crystal & functional & remark & result \\
\hline
F-43m ZnSe(110) on Cmc21 Ge2ON2(110) & r²SCAN+rVV10 & - & separation work 0.597 J/m^2; shortest interfacial contact distance 1.96 Å; dipole potential step across the interface -0.673 eV \\
cubic CaO(100) deposited on orthorhombic InOF(011) & r²SCAN+rVV10 & - & separation work 0.997 J/m^2; shortest interfacial contact distance 2.21 Å; dipole potential step across the interface -1.24 eV \\
delafossite PtCoO$_{2}$(0001) deposited on orthorhombic TiSi(001) & r²SCAN+rVV10 & - & separation work 5.77 J/m^2; shortest interfacial contact distance 2.28 Å; Φ(film) − Φ(substrate) 1.38 eV \\
tetragonal ZnF$_{2}$(100) deposited on perovskite CaSnO$_{3}$(001) & r²SCAN+rVV10 & - & separation work 2.16 J/m^2; shortest interfacial contact distance 1.88 Å; dipole potential step across the interface 1.45 eV \\
cubic CuBr(100) deposited on hexagonal ZnS(10$\bar{1}$0) [4H polytype] & r²SCAN+rVV10 & - & separation work 0.597 J/m^2; shortest interfacial contact distance 2.23 Å; dipole potential step across the interface 0.106 eV \\
Pnma SnS(100) on P21/m In6S7(101), fit 3 & r²SCAN+rVV10 & - & separation work 0.318 J/m^2; shortest interfacial contact distance 3.10 Å; dipole potential step across the interface -0.387 eV \\
cubic ScS(100) deposited on MAX-phase V$_{2}$GaC(0001) & r²SCAN+rVV10 & - & separation work 2.60 J/m^2; shortest interfacial contact distance 2.41 Å; Φ(film) − Φ(substrate) -2.11 eV \\
trigonal HfS$_{2}$(0001) deposited on cubic ZrO$_{2}$(111) & r²SCAN+rVV10 & - & separation work 0.437 J/m^2; shortest interfacial contact distance 3.28 Å; dipole potential step across the interface -0.577 eV \\
zinc-blende ZnTe(100) deposited on tetragonal Ba$_{3}$In$_{2}$O$_{6}$(001) & r²SCAN+rVV10 & - & separation work 0.906 J/m^2; shortest interfacial contact distance 1.93 Å; dipole potential step across the interface 2.05 eV \\
I-42d AgInTe2(001) on Fm-3m PbTe(100) & r²SCAN+rVV10 & - & separation work 0.259 J/m^2; shortest interfacial contact distance 3.31 Å; dipole potential step across the interface 0.129 eV \\
fcc Pt(100) deposited on tetragonal ZrO$_{2}$(001), fit 2 & r²SCAN+rVV10 & this method failed a lab check: work of separation & separation work 1.50 J/m^2 \\
rutile RuO$_{2}$(101) deposited on rhombohedral Te$_{4}$O$_{9}$(0001) & r²SCAN+rVV10 & this method failed a lab check: work of separation & separation work 0.415 J/m^2 \\
orthorhombic CuTe(001) deposited on tetragonal TaO$_{2}$(100) & r²SCAN+rVV10 & - & separation work 0.254 J/m^2; shortest interfacial contact distance 3.23 Å; Φ(film) − Φ(substrate) -0.0582 eV \\
rhombohedral PdCoO$_{2}$(0001) deposited on rock-salt CdO(100) & r²SCAN+rVV10 & this method failed a lab check: work of separation & separation work 2.38 J/m^2 \\
Pm-3m Ba3SnO(110) on C2/m CuAl(11-2) & r²SCAN+rVV10 & - & separation work 1.14 J/m^2; shortest interfacial contact distance 2.77 Å; Φ(film) − Φ(substrate) -2.51 eV \\
R-3m Ti5Al2C3(0001) on P63/mmc BN(0001) & r²SCAN+rVV10 & this method failed a lab check: work of separation & separation work 1.19 J/m^2 \\
tetragonal ZnF$_{2}$(110) deposited on tetragonal SnO$_{2}$(110) & r²SCAN+rVV10 & - & separation work 2.17 J/m^2; shortest interfacial contact distance 1.94 Å; dipole potential step across the interface -0.0470 eV \\
cubic GaSb(110) deposited on cubic RbH(110), fit 3 & r²SCAN+rVV10 & - & separation work 0.981 J/m^2; shortest interfacial contact distance 1.66 Å; dipole potential step across the interface 3.79 eV \\
orthorhombic NiGe(101) deposited on cubic CdF$_{2}$(111) & r²SCAN+rVV10 & this method failed a lab check: work of separation & separation work 0.779 J/m^2 \\
hexagonal WC(10$\bar{1}$0) deposited on hexagonal Tb(10$\bar{1}$0) & r²SCAN+rVV10 & - & separation work 4.17 J/m^2; shortest interfacial contact distance 2.43 Å; Φ(film) − Φ(substrate) 2.09 eV \\
P63mc AlN(10-10) on P63/m Si3N4(11-20) & r²SCAN+rVV10 & - & separation work 1.93 J/m^2; shortest interfacial contact distance 1.54 Å; dipole potential step across the interface -2.75 eV \\
Ir(111) on a SnO2-terminated cubic perovskite-structured BaSnO$_{3}$(001) substrate & r²SCAN+rVV10 & this method failed a lab check: a work of adhesion's change between two substrates & ideal work of separation (W$_{sep}$) 1.89 J/m^2; work of adhesion W$_{ad}$ (at most 2γ_metal) 1.89 J/m^2; contact angle θ 110 ° \\
hexagonal LaZn$_{5}$(0001) deposited on cubic InSb(111)A & r²SCAN+rVV10 & this method failed a lab check: work of separation & separation work 1.62 J/m^2 \\
hexagonal AlN(10$\bar{1}$0) deposited on hexagonal ZnO(10$\bar{1}$0) & r²SCAN+rVV10 & - & separation work 3.75 J/m^2; shortest interfacial contact distance 1.83 Å; dipole potential step across the interface 0.0255 eV \\